Computed values

Ba3CaZn4Sn4 (C2/m) / r2SCAN meta-GGA (remark: doubtful: it includes the strain energy of another functional's geometry) / energy of mixing from BaZnSn and CaZnSn in the P63/mmc structure: 14.26 meV/atom